{"compound": "rhombohedral perovskite AlLaO3", "system": "Si_Al-Mg_Al associate, charge 0, atom: Mg with 6 O at 1.99 to 2.06 Å, part of the defect", "method": "PBEsol ΔSCF on r²SCAN geometries", "remark": "such values missed their lab check, which had only other elements; the frozen core may make Mg's shifts 10 to 20% too large", "core-level Mg 2p binding-energy shift (relative to Mg on Al's site at charge -1) [eV]": 0.26}